Computed values

Formula	Space group	Method	Result
Tl2CaInCl5	Cmc2_1	r2SCAN+rVV10	field gradient Vzz (Ca) -0.87 ×10²¹ V/m²; field gradient's asymmetry (Ca) 0.96; quadrupole coupling size (Ca) 0.861 MHz; highest NQR line (Ca) 0.166 MHz; field gradient Vzz (In) 4.53 ×10²¹ V/m²; field gradient's asymmetry (In) 0.87
FeV(PO4)2	P1	hybrid DFT (HSE06)	sizes of the largest moments within atomic spheres (Fe) 4.01 μB; sizes of the largest moments within atomic spheres (V) 1.59 μB
La2RuZn2	C2/m	DFT (r2SCAN)	formation energy -0.35 eV per atom
LaRu2Al3	Cmcm	DFT (r2SCAN)	field gradient Vzz (La) -13.0 ×10²¹ V/m²; field gradient's asymmetry (La) 0.53; quadrupole coupling size (La) 64.5 MHz; highest NQR line (La) 13.4 MHz; field gradient Vzz (Ru) -13.3 ×10²¹ V/m²; field gradient's asymmetry (Ru) 0.11
Ca2RhN2	I4/mmm	DFT (r2SCAN)	formation energy -0.72 eV per atom
BaSrMnS3	Pnma	r2SCAN+rVV10	volume 25.3 Å³ per atom
ScFeGa2	Pnma	DFT (r2SCAN)	electrons per atom (filled shells, Sc 3d) 1.9; band centre from the Fermi level (filled shells, Sc 3d) -1.94 eV; electrons per atom (filled shells, Fe 3d) 6.7; band centre from the Fermi level (filled shells, Fe 3d) -2.50 eV; electrons per atom (filled shells, Ga 4s) 1.1; band centre from the Fermi level (filled shells, Ga 4s) -6.87 eV
KLi4Pd3F12	Im-3	DFT (r2SCAN)	magnetisation 0.053 T; spin polarisation at Fermi level -100 %
Ba3SrPa2O9	C2	DFT (r2SCAN)	computed band gap 3.68 eV
Sr2MgAsP	Cmc2_1	r2SCAN+rVV10	quadrupole coupling size (As) 36.1 MHz; highest NQR line (As) 18.3 MHz; field gradient Vzz (P) 2.78 ×10²¹ V/m²; field gradient's asymmetry (P) 0.67
Na8PaO6	R-3	r2SCAN+rVV10	nearest neighbours (Pa–O) 2.21 Å; nearest neighbours (Na–O) 2.27 Å
CaZr(SO4)3	R3c	DFT (r2SCAN)	electron mass (in the ab plane) 5.5 m_e; electron mass (along c) 4.1 m_e
CsMgMnBr5	C2/c	r2SCAN+U+rVV10	mean Bader charge (Cs) 0.85 e; mean Bader charge (Mg) 1.72 e; mean Bader charge (Mn) 1.32 e; mean Bader charge (Br) -0.78 e
HfZr3Ge2C2	P3m1	DFT (r2SCAN)	permittivity at 633 nm (ε1) 3.5; permittivity at 633 nm (ε2) 21
Sc3Co3Ga8	Immm	DFT (r2SCAN)	nearest neighbours (Co–Ga) 2.46 Å; nearest neighbours (Ga–Ga) 2.48 Å; nearest neighbours (Co–Co) 2.54 Å; nearest neighbours (Sc–Co) 2.74 Å; nearest neighbours (Sc–Ga) 2.89 Å
CsMo2O3(PO4)2	P2_1/c	r2SCAN+U	largest spin moment within a sphere 0.43 μB; best other order less best altermagnet -3.1 meV per magnetic atom